First-principles data

| crystal | functional | remark | migration barrier of the pair of substitutional Si and a vacancy on Mo sites [eV] |
|---|---|---|---|
| bulk diffusion of silicon in bcc molybdenum | DFT (PBEsol) | the same calculation in r2SCAN missed its lab check | 1.24 |